Calculated properties

r²SCAN gives an O atom (bonded to 3 In and 1 Ga; 3.07 Å from the defect) at interstitial H (charge -1; as a hydroxyl; nearest metals In at 2.6 Å, In at 2.6 Å, In at 2.7 Å, Ga at 2.8 Å and Ga at 2.9 Å) in In-Ga-O in the amorphous phase (In:Ga at. ratio 3:1) (remark: not checked against measurements; a learned potential made the glass; it may ionize in a larger cell; metals trap two of the electrons, and in HSE06 such forms are almost never as stable as charge +1; without the cell's charged background, about 0.2 eV higher per unit of positive charge; with the core hole its sign may differ) an initial-state contribution to the O 1s binding energy shift from the average over O atoms in the defect-free film of 0.35 eV and a ΔEB(O 1s, initial state) with respect to the same site in the defect-free cell of -0.17 eV.